Computed values

Formula & Symmetry & Theory & Static ε$_{r}$ \\
\hline
HgBe$_{3}$S$_{3}$Se & R3m, No. 160 & r²SCAN & 10 \\